First-principles data

Formula & Space group & System & Method & Remark & Result & experiment \\
\hline
stannite-type CuMn$_2$InSe$_4$ & - & neutral Cu$_{\mathrm{Mn}}$, supercell size: 32 atoms & PBEsol+DMFT & - & largest paramagnetic-state d-shell local moment at long times 4.786 Bohr magnetons; maximum instantaneous local moment of a d shell 4.809 Bohr magnetons & - \\
Sr$_2$SnO$_2$S$_2$(010) & C2/m & 7.6 Å thick film & r2SCAN & - & valence band maximum below the vacuum level 4.9 eV & - \\
Ru$_2$CoNi$_3$(11-20) & P3m1 & 5.2 Å thick film & HSE06 & doubtful & workfunction 4.2 eV & - \\
Heusler Co2MnGa & Fm-3m & Ru substituting for Mn, 1 in 8 & PBEsol & - & density of states within about 0.4 eV of the Fermi energy 0.664 states/eV per atom; electron spin polarization in an energy window around E$_F$ 47.76 %; total spin magnetic moment of the cell 33.45 Bohr magnetons; largest local spin magnetic moment μ$_{spin}$ 2.707 Bohr magnetons & - \\
PbBi$_2$S$_4$ & R-3m & two-dimensional (2D) nanosheet, 1 monolayer & vdW-DF-cx & - & electron affinity χ 5.3 eV & - \\
SrYAuSe$_3$ & - & (010)-cut slab, slab thickness of about 8 Å, indexed in the ordered cell, Se atoms nearest the surface replaced with S & HISS+SOC & - & electron affinity χ 3.2 eV & - \\
spinel Sn$_3$N$_4$ & - & - & r2SCAN & - & density 7.396 g/cm^3; mean nearest-neighbor separation 2.123 Å; cell parameter a 9.046 Å; mean Sn–neighbor distance (4 nearest neighbors) 2.155 Å & density 7.42 g/cm³ (γ, spinel), a = 9.037 Å (γ, spinel) \\
Ga$_3$BP$_2$Sb$_2$ & Cm & - & PBEsol & - & calculated E$_g$ 0.0 eV & - \\